Calculations on the (121) surface of SrCeO3 (Pnma) with r²SCAN yield an ionization potential (IP) of 5.5 eV.

Calculations on monoclinic Cd₂FeSbO₆ (111) (P2₁/c) with r²SCAN yield an ionization potential (IP) of 6.1 eV.

With r²SCAN, we obtain for the (20-3) surface of Sr3CaTi4O12 (C2) an ionization potential (IP) of 5.7 eV.

Calculations on the (010) surface of As2Se3 (P21/c) with r²SCAN+rVV10 yield an ionization potential (IP) of 5.5 eV.

Calculations on the (010) surface of BaNiF4 (Cmc21) with r²SCAN+U yield an ionization potential (IP) of 7.5 eV.

With r²SCAN, we obtain for monoclinic Lu₂UO₆ (21-1) (P2/c) an ionization potential (IP) of 6.4 eV.

Calculations on rhombohedral NaScTe₂ (10-14) (R-3m) with r²SCAN yield an ionization potential (IP) of 4.9 eV.

Calculations on the (001) surface of ScInTe3 (Pnma) with r²SCAN yield an ionization potential (IP) of 5.2 eV.